DFT results

Pt₂ScTi in P4/mmm, tetragonal was studied in PBEsol (remark: doubtful: the cell is unstable against strain in DFT), where its stiffness matrix element C11 equals 93.05 GPa, its stiffness matrix element C12 equals 168.5 GPa, its stiffness matrix element C13 equals 176.5 GPa, its stiffness matrix element C33 equals 218.2 GPa and its stiffness matrix element C44 equals 49.94 GPa.
K₂LiSb in F4̄3m, cubic was studied in optB88-vdW (remark: doubtful: the cell is unstable against strain in DFT), where its stiffness matrix element C11 equals 31.27 GPa, its stiffness matrix element C12 equals 13.71 GPa and its stiffness matrix element C44 equals -4.09 GPa.
Within SG4, Cl₆PoRb₂ in I4/m, tetragonal is found to have a stiffness matrix element C11 of 11.19 GPa, a stiffness matrix element C12 of 3.08 GPa, a stiffness matrix element C13 of 3.86 GPa, a stiffness matrix element C33 of 11.72 GPa and a stiffness matrix element C44 of -0.12 GPa.
Within HSE06, Co₂VZn in P4/mmm, tetragonal (remark: doubtful: the cell is unstable against strain in DFT) is found to have a stiffness matrix element C11 of 250.3 GPa, a stiffness matrix element C12 of 278.7 GPa, a stiffness matrix element C13 of 125.6 GPa, a stiffness matrix element C33 of 294.4 GPa and a stiffness matrix element C44 of 85.11 GPa.
AlIrPtSc in F4̄3m, cubic was studied in PET-MAD-S 1.6 (machine-learned potential) (remark: doubtful: the cell is unstable against strain in DFT), where its stiffness matrix element C11 equals 137.6 GPa, its stiffness matrix element C12 equals 201.8 GPa and its stiffness matrix element C44 equals 74.83 GPa.
Within MACE-MPA-0 (machine-learned potential), LaLuO₆Y₂ in P3m1, trigonal is found to have a stiffness matrix element C11 of 208.6 GPa, a stiffness matrix element C12 of 142.0 GPa, a stiffness matrix element C13 of 94.78 GPa, a stiffness matrix element C33 of 161.0 GPa and a stiffness matrix element C44 of 73.16 GPa.
Within EAM (force field), TiTaCu2 in P-6m2 is found to have a stiffness matrix element C11 of 98.67 GPa, a stiffness matrix element C12 of 173.7 GPa, a stiffness matrix element C13 of 54.88 GPa, a stiffness matrix element C33 of 205.5 GPa and a stiffness matrix element C44 of 31.67 GPa.
In₃Ni₃Pd₂ in P6̄2m, hexagonal was studied in PBEsol (remark: doubtful: the cell is unstable against strain in DFT), where its stiffness matrix element C11 equals 112.5 GPa, its stiffness matrix element C12 equals 193.3 GPa, its stiffness matrix element C13 equals 119.9 GPa, its stiffness matrix element C33 equals 148.2 GPa and its stiffness matrix element C44 equals 59.68 GPa.